Calculated properties

With PBEsol, we obtain for RhSrSi3 in I4mm, no. 107 an elastic stiffness coefficient c33 of 186.5 GPa, an elastic stiffness coefficient c44 of 60.53 GPa, a directionally averaged bare plasma frequency of 4.337 eV, a free-carrier plasma energy in the ab plane of 4.174 eV, a ħω_p,c of 4.646 eV and a ⟨ρλ⟩ (orientational average) of 16.32 10⁻¹⁶ Ω m².
Calculations on ordered GaP0.25As0.25Sb0.5 in R3m, no. 160 with MS-PBEl yield a computed bandgap energy of 0.00 eV.